Crystal & Space group & Method & Result \\
\hline
TiAgSi2 & P4/nmm & PBEsol & theoretical band gap 0.00 eV \\
AsAuLi$_{2}$ & Fm$\bar{3}$m & PW91 & minimum optical phonon frequency ω$_{min}$ at the Γ point (imaginary modes negative) 77.49 cm⁻¹ \\